Calculated properties

Compound  Space group  Theory  Principal refractive index at 589 nm (55° from b)  Refractive index n for 589 nm light polarised at 8° to the c axis  Principal refractive index at 589 nm (36° from b)
AcFe2Cl8  P-1, #2  r²SCAN+U+rVV10 shifted to the HSE06 gap  1.89  1.95  1.98